First-principles data

[r2SCAN+rVV10] glassy La2Si2O7, one N2 molecule, at one cell's lowest site, centred 1.54 Å from the nearest atom of the undisturbed glass, closest contact N to La 2.73 Å, at rest (remark: a learned potential made the glass; bonds of the glass change): overall charge on the molecule by Bader partitioning = -0.06 e, separation of the bonded atoms in the molecule = 1.109 angstrom, Δr_max of the host atoms = 2.13 angstrom, energy cost of deforming the glass = 0.75 eV, residual deformation energy of the host after guest removal = 0.59 eV